DFT-r2SCAN predicts that Y₁₁N₁₃ (space group P4/mmm, #123) has a calculated band gap of 0.2 eV.

DFT-HSE06 predicts that FeSbO₄ (space group I4₁md, #109) has a calculated band gap of 2.9 eV.

G0W0 with spin-orbit coupling gives Sn₁₆In₁₅AuO₅₆ (space group R-3m, #166) a calculated band gap of 2.0 eV.

DFT-r2SCAN predicts that barytocalcite BaCaC₂O₆ has a calculated band gap of 5.4 eV.

DFT-HSE06 gives Ac₄TeSeS₄ (space group P2/m, #10) a calculated band gap of 3.1 eV.

r2SCAN+rVV10 gives Ag₆RbCl₁₂ (space group R-3, #148) a calculated band gap of 0.0 eV.

DFT-HSE06 predicts that VCrAlO₇ (space group P-1, #2) has a calculated band gap of 3.6 eV.

DFT-HSE06 predicts that ScAl31N32 (space group P-43m) has a calculated band gap of 4.6 eV.

DFT-r2SCAN predicts that Zr₁₈CsSe₂₀ (space group Pmm2, #25) has a calculated band gap of 0.0 eV.

HSEsol gives Pt₄LiCs₇Br₈Cl₁₆ (space group P2, #3) a calculated band gap of 2.5 eV.

DFT-r2SCAN gives Hf12Ti5N18 (space group P-3m1) a calculated band gap of 0.0 eV.

DFT-r2SCAN gives GaCo₂Ge (space group Fm-3m, #225) a calculated band gap of 0.0 eV.